Computed values

- Y4SnTe4 (C2/m): r2SCAN+rVV10 bulk modulus 42 GPa
- CaY₄Se₅ (#87): r2SCAN interband ε2 (0.5 eV) 53, interband ε2 (0.75 eV) 9.7, interband ε2 (1 eV) 4.0, interband ε2 (1.25 eV) 2.5, interband ε2 (1.5 eV) 1.8, interband ε2 (2 eV) 1.4
- C₉H₁₃N₅O₃ (#2): r2SCAN+rVV10 mean Bader basin volume (C) 7.3 Å³, mean Bader basin volume (H) 5.3 Å³, mean Bader basin volume (O) 17.2 Å³, mean Bader basin volume (N) 13.5 Å³
- LaAgO₂ (#194): r2SCAN shear modulus 23.0 GPa, Young's modulus 64.1 GPa, Poisson ratio 0.39, density 5.95 g/cm³, hydrostatic bulk modulus 98.3 GPa, universal anisotropy index 5.2
- Pd₄Cu₃Al₂ (#164): r2SCAN states at the Fermi level per eV per atom of its element (Pd 4d) 0.11, states at the Fermi level per eV per atom of its element (Cu 3d) 0.077, states at the Fermi level per eV per atom of its element (Al 3p) 0.27
- GaSnMoO₆ (#102): r2SCAN+U gap slope with pressure 2.9 meV/GPa, calculated gap slope with log volume -0.65 eV, calculated least direct gap slope with log volume -0.59 eV, log moment slope with log volume 0.57, hydrostatic bulk modulus 225 GPa
- Cu2U3S7 (P63): r2SCAN electron density of states mass 6.0 m_e, effective density of conduction states at 300 K 3.7e+20 per cm³, distance to the next conduction band of its spin 0.00 eV, distance to the conduction bottom of the other spin 0.68 eV, hole mass 2.6 m_e, hole density of states mass 2.3 m_e
- PtTeSe (#156): r2SCAN+rVV10 bulk over shear modulus 1.67, longitudinal sound speed 3.29 km/s, transverse sound speed 1.90 km/s, mean sound speed 2.11 km/s, Debye temperature 222 K, minimum lattice thermal conductivity 0.49 W/(m K)
- Tl₃Y₃PaS₈ (#166): r2SCAN+rVV10 calculated band gap 0.6 eV
- CsRb₂As (#194): r2SCAN+rVV10 volume 44 Å³ per atom
- Zr₃CoB₇ (#63): r2SCAN calculated band gap 0.0 eV
- In(NO3)3 (Cc): r2SCAN mean Bader basin volume (In) 11.3 Å³, mean Bader basin volume (N) 5.7 Å³, mean Bader basin volume (O) 14.5 Å³
- Mn4Ni8Ga3Ge (R-3m): r2SCAN mean Bader charge (Mn) 0.67 e, mean Bader charge (Ni) -0.40 e, mean Bader charge (Ga) 0.21 e, mean Bader charge (Ge) -0.10 e
- TbBi₂O₄Cl (#123): r2SCAN (remark: 4f levels left out) calculated band gap 1.9 eV
- B₃N₃H₁₂ (#57): r2SCAN + spin-orbit coupling valence spin splitting 0.00 meV, valence spin splitting coefficient α 0.00 eV Å, conduction spin splitting 0.00 meV, conduction spin splitting coefficient α 0.00 eV Å
- Ta₃Rh₇ (#12): r2SCAN absorption of a small sphere in water (400 to 700 nm) 7.5 μm²/μm³, absorption of a small sphere in water (700 to 1350 nm) 3.7 μm²/μm³